{"compound": "BaS2", "space_group": "Cmcm", "system": "(001) surface, 15.0 Å film", "method": "PBEsol", "avg. NN distance r_NN [angstrom]": 2.458, "slab thickness between the outermost nuclei [angstrom]": 11.98, "minimum distance between any two atoms [angstrom]": 2.126}
{"compound": "wurtzite GaAs", "space_group": "P63mc", "system": "(10-10) surface, 3.4 Å film", "method": "revPBE+D3(BJ)", "remark": "doubtful: it includes the strain energy of another functional's geometry", "surface formation energy [J/m²]": 0.7, "measured": "GaAs (F-43m): surface energy = 0.76 J/m² ((110) face, fracture surface energy)"}
{"compound": "rhombohedral InBP2(11-20) surface", "space_group": "R3m", "system": "slab thickness = 5.4 Å", "method": "PBE", "computed band gap [eV]": 0.2}
{"compound": "monoclinic TaSnS2Se2", "space_group": "Pm", "method": "PBE+D3(BJ)", "mean interlayer d-spacing [angstrom]": 5.808}
{"compound": "Cd4Se3Te", "space_group": "Amm2", "method": "Stillinger-Weber (force field)", "V/N [Å3/atom]": 29}
{"compound": "ZnAl2O4 spinel", "method": "PBE+D3", "computed largest spacing between adjacent energy levels near the Fermi level [eV]": 4.267, "computed E_LUMO − E_HOMO [eV]": 4.267}
{"compound": "kotulskite (PdTe)", "space_group": "P6_3/mmc", "system": "indium at the palladium position, sublattice concentration 1/16", "method": "r2SCAN", "unit-cell parameter a [angstrom]": 4.229, "lattice constant c [angstrom]": 5.744, "mean dopant-site bond length (CN = 8) [angstrom]": 2.946, "change in cell volume per atom [%]": 2.271}
{"compound": "orthorhombic ZrTiNbN3", "space_group": "Imm2", "system": "neutral titanium antisite on the zirconium site, 30 atoms per supercell", "method": "r2SCAN", "average outward breathing displacement of the defect's nearest neighbours [angstrom]": -0.045, "maximum host-atom displacement [angstrom]": 0.092}
{"compound": "monoclinic ZnAg", "space_group": "C2/m", "method": "PET-MAD-S 1.6 (machine-learned potential)", "remark": "doubtful: the cell and its end members may not have kept one structure", "mixing energy relative to Zn and Ag in the P63/mmc structure [meV/atom]": -54.03}
{"compound": "orthorhombic Fe2PtPd(110) surface", "space_group": "Pmmm", "system": "slab thickness = 6.5 Å", "method": "PBEsol", "surface formation energy [J/m²]": 2.0}
{"compound": "hexagonal CaCuP", "space_group": "P6_3/mmc", "system": "sulfur at the phosphorus position, sublattice concentration 1/8", "method": "SevenNet-0 (machine-learned potential)", "substitution energy [eV]": -0.6}
{"compound": "PbSb2O6-type CaSb2O6(11-20) surface", "system": "slab thickness = 5.3 Å", "method": "revTPSS", "ionization energy [eV]": 7.3}
{"compound": "orthorhombic Y3ScIn2N6", "space_group": "Pmmm", "system": "neutral missing nitrogen atom (next to 4 In and 2 Y), pure-element reservoirs, 24-atom supercell", "method": "LDA", "remark": "doubtful: it includes the strain energy of another functional's geometry", "ΔE_f [eV]": 2.0}
{"compound": "rhombohedral ordered InP0.6As0.4", "space_group": "R3m", "method": "PBEsol", "bulk modulus K [GPa]": 61}
{"compound": "trigonal TiW2(0001) surface", "space_group": "P-3m1", "system": "slab thickness = 8.2 Å", "method": "PBEsol", "avg. NN distance r_NN [angstrom]": 2.571, "slab thickness between the outermost nuclei [angstrom]": 6.622, "minimum distance between any two atoms [angstrom]": 2.452}
{"compound": "monoclinic RuNiSi2(001) surface", "space_group": "P2_1", "system": "slab thickness = 4.6 Å", "method": "PBEsol", "E_vac − E_F [eV]": 4.5}